Crystal & System & Functional & Remark & Result \\
\hline
Ga$_{2}$O$_{3}$ (amorphous) & reaction Ga-O + H2S → Ga-SH + H-O of one molecule with one Ga-O bond, final state of the reaction at one typical site: 2.01 Å bond, attacked Ga with 6 O neighbors, leaving O with 3 Ga neighbors, angles to the bond 107° and 131° & r2SCAN+rVV10 & a learned potential made the glass; other bonds change too & q$_{Bader}$(attacked Ga) 1.88 e; Bader charge on the leaving O atom -1.27 e; Bader charge of the sulfur from the molecule -0.42 e; QTAIM charge of the transferred H atom 0.60 e \\
amorphous InGaZnO4 & reaction Ga-O + CH3OH → Ga-OCH3 + H-O of one molecule with one Ga-O bond, at one 1.91 Å bond picked for a low transition state, with the attacked Ga bonded to 5 O, and the leaving O to 2 Ga and 1 In at angles of 104° and 105° to the bond, in the product & r2SCAN+rVV10 & a learned potential made the glass; other bonds change too & q$_{Bader}$(attacked Ga) 1.95 e; Bader charge on the leaving O atom -1.32 e; Bader charge of the oxygen from the molecule -1.22 e; QTAIM charge of the transferred H atom 0.66 e \\